DFT results

The (100) surface plane of Zr2Ni6Cu (C2/m) (non-spin-polarized) was studied in DFT-r2SCAN, where its vacuum work function equals 4.05 eV. The (010) surface of HfPtZn (Cmcm) was studied in DFT-PBEsol, where its vacuum work function equals 4.43 eV. Within DFT-r2SCAN, the (310) surface plane of La3ZnN (Pm-3m) is found to have a vacuum work function of 2.63 eV. Within DFT-r2SCAN, the (001) surface plane of Mn5Ga2Si (Cmcm) is found to have a vacuum work function of 4.05 eV.